{"compound": "H3O⁺-assisted hydrolysis of the Ta–N bond of TaO(OH)2-NHTaO(OH)2 (a model cluster for the oxidized tantalum nitride surface) in water", "system": "microsolvated by 3 additional H2O, c(etchant) = 1 mol/L, bond hydrolysis", "method": "PBE0-D3(BJ)/SMD//B3LYP-D4", "remark": "this method missed its lab check; includes the metal's uptake of water; the metal may hold too few waters; forms with a further bridge, which can be much lower, were left out", "free energy of the pre-reaction complex with respect to the isolated reactants at 25 °C [kJ/mol]": -83.4, "activation free energy ΔG‡ for breaking the Ta-N bond at 25 °C (referenced to infinitely separated reactants) [kJ/mol]": -44.2, "G(product complex) − G(separated reactants) at 25 °C [kJ/mol]": -110.9}
{"compound": "aqueous In-N scission with HCl as the etching species (In(OH)2(H2O)-NH2 cluster for InN)", "system": "3 more waters included explicitly, 1 mol dm⁻³ etchant with its components already associated, metal first takes up the new ligand", "method": "r²SCAN-D4/SMD//B3LYP-D4", "remark": "this method missed its lab check; includes the metal's uptake of water; the metal may hold too few waters", "free energy of the pre-reaction complex with respect to the isolated reactants at 25 °C [kJ/mol]": -48.6, "free energy of the In–Cl bond-forming transition state TS1 relative to the isolated reactants at 25 °C [kJ/mol]": -40.0, "Gibbs free energy of the intermediate (bond intact, new non-water ligand on the metal) relative to the separated reactants at 25 °C [kJ/mol]": -73.4, "ΔG_TS2 relative to the free reactants (In-N breaking, T = 25 °C) [kJ/mol]": -26.0, "G(product complex) − G(separated reactants) at 25 °C [kJ/mol]": -54.0}